{"formula": "amorphous In2O3 containing an H_i defect", "case": "q = -1, O–H group with O–In = 2.24, 2.33, 2.34 Å and H···O = 2.04 Å to the next O", "xc": "r2SCAN meta-GGA", "remark": "a learned potential made the glass; this method's wavenumbers just missed their lab check", "harmonic O-H stretching frequency [cm-1]": 3643, "O–H bond length [angstrom]": 0.971, "Bader atomic charge of H [e]": 0.56}